Computed values

With LAK on r²SCAN geometries, we obtain for an O atom (bonded to 2 Ga and 1 Zn at 1.81 to 1.98 Å) in a-InGaZnO (In:Ga:Zn = 1:4:1) (defect-free, quenched sample 3) (remark: such values missed their lab check; a learned potential made the glass) a ¹⁷O quadrupolar coupling constant C_Q of 4.89 MHz.
With DFT (r2SCAN), we obtain for an O atom (bonded to 2 In and 2 Zn; to 2 In and 3 Zn without the defect; 2.87 Å from the defect) at an O vacancy holding two H (charge +2; as one H on metal and a hydroxyl; the missing O was bonded to 2 In and 2 Zn; nearest metals In at 2.1 Å, Zn at 2.1 Å, Zn at 2.4 Å, In at 2.8 Å and Zn at 3.0 Å) in indium zinc oxide (amorphous, 1 In per 2 Zn) (remark: such values missed their lab check; a learned potential made the glass) a ¹⁷O quadrupolar coupling constant C_Q of 1.90 MHz and an electric-field-gradient (EFG) asymmetry η of 0.67.
Calculations on an O atom (bonded to 1 Ga and 3 Zn; 3.86 Å from the defect) at interstitial H (charge -1; as a hydroxyl; nearest metals Zn at 2.5 Å, In at 2.5 Å, Zn at 2.5 Å, Zn at 2.6 Å and In at 2.7 Å) in a-InGaZnO (In:Ga:Zn = 2:1:3) with LAK on r²SCAN geometries (remark: such values missed their lab check; a learned potential made the glass; it may ionize in a larger cell; metals trap two of the electrons, and in HSE06 such forms are almost never as stable as charge +1) yield a ¹⁷O quadrupolar coupling constant C_Q of 0.97 MHz.
With HSE06 on r²SCAN geometries, we obtain for an O atom (bonded to 2 In and 1 Ga; 3.21 Å from the defect) at an O vacancy with one H 4.2 Å away (charge -1; as H on metal; the missing O was bonded to 2 In and 1 Zn; the metals nearest to the vacant site are In at 1.6 Å, In at 1.8 Å, Zn at 2.2 Å, Zn at 2.6 Å and In at 3.4 Å) in amorphous InGaZnO4 of low density (5.24 g/cm³) (remark: such values missed their lab check; a learned potential made the glass; metals trap two of the electrons, and in HSE06 such forms are almost never as stable as charge +1) a ¹⁷O quadrupolar coupling constant C_Q of 4.07 MHz.
Calculations on an O atom (bonded to 2 Ga and 1 Zn; 2.84 Å from the defect) at an O vacancy (charge 0; the missing O was bonded to 3 Ga; nearest metals Ga at 1.5 Å, Ga at 1.6 Å, Ga at 2.3 Å, Ga at 3.4 Å and Ga at 3.4 Å) in gallium zinc oxide (amorphous, 5 Ga per 1 Zn) with LAK on r²SCAN geometries (remark: such values missed their lab check; a learned potential made the glass) yield a ¹⁷O quadrupolar coupling constant C_Q of 4.71 MHz.
With r²SCAN with semicore states, we obtain for an O atom (bonded to 1 In and 3 Zn at 1.91 to 2.16 Å) in indium zinc oxide (amorphous, 1 In per 5 Zn) (defect-free, quenched sample 6) (remark: such values missed their lab check; a learned potential made the glass) a ¹⁷O quadrupolar coupling constant C_Q of -0.73 MHz.
With DFT (r2SCAN), we obtain for an O atom (bonded to 1 In and 2 Ga; 2.70 Å from the defect) at an O vacancy holding one H (charge -1; as H on metal; the missing O was bonded to 1 In and 2 Ga; nearest metals Ga at 2.0 Å, Ga at 2.2 Å, In at 2.3 Å, In at 2.8 Å and In at 3.5 Å) in indium gallium oxide (amorphous, 1 In per 1 Ga) (remark: such values missed their lab check; a learned potential made the glass; metals trap two of the electrons, and in HSE06 such forms are almost never as stable as charge +1; includes a lasting rearrangement of the glass) a ¹⁷O quadrupolar coupling constant C_Q of 5.71 MHz and an electric-field-gradient (EFG) asymmetry η of 0.32.
Calculations on an O atom (bonded to 3 Ga at 1.85 to 1.90 Å) (the highest in coupling of 3 such) in amorphous In-Ga oxide (In:Ga = 1:5) (defect-free, quenched sample 7) with r²SCAN with semicore states (remark: such values missed their lab check; a learned potential made the glass) yield a ¹⁷O quadrupolar coupling constant C_Q of 6.22 MHz.